DFT results

Crystal	Symmetry	Functional	Width of the hyperbolic region [eV]	Interband ε2 averaged over 800–2500 nm
YCuSi	P6₃/mmc	r²SCAN	0.17	31